Calculated properties

| formula | symmetry | system | method | result |
|---|---|---|---|---|
| ordered Pd2Ge0.5Si0.5 | P-6m2, no. 187 | pressurized to 6 GPa | PBE | atomic volume 14 Å³/atom |
| Cd3STe2 | Cm, no. 8 | pressurized to 2 GPa | r2SCAN | computed band gap 0.8 eV |